Calculated properties

According to r²SCAN, Ba2Si (space group Pnma) has a net moment of 0.0 μB/atom.